Computed values

PbTaNO2 (space group P4mm), on the lattice of CaTaNO2 by HISS+SOC → theoretical energy gap 2.1 eV
TlRbLi2TeSe (space group Pm) by PBEsol → theoretical direct band gap 1.554 eV
KTl2TaSe4 (space group I-42m) by RPA@r2SCAN (remark: doubtful: it includes the strain energy of another functional's geometry) → formation energy -0.9 eV atom⁻¹
Ti4MnCu (space group P4/mmm) by optB86b-vdW → DOS near EF (about ±0.2 eV) 1.288 states/eV per atom
Hf3Fe (space group Cmcm), +2% biaxial strain in the (001) plane by r²SCAN → longest Hf bond length in the first coordination shell 2.636 Å, out-of-plane strain normal to (001) -2.165 %
Fe3Co3PdNi5 (space group Pmm2) by LDA → total magnetic moment per atom 1.3 μB/atom
Na2BrI (space group Imma) by LDA → theoretical direct band gap 3.370 eV
CaLaMn4As4 (space group P4/mmm) by PBEsol+SOC → total magnetic moment per atom 1.3 μB/atom